Simulation summary

Task: estimate the PET-OMat-S (machine-learned potential) result for a neutral C interstitial defect in ZrPd2P2 (space group P-3m1) (30-atom cell, from the pure elements).
Answer: defect formation enthalpy ΔHf 2.4 eV